DFT results

InZnSiN3 in Cc by r²SCAN → average distance from In to its 5 nearest neighbors 2.330 Å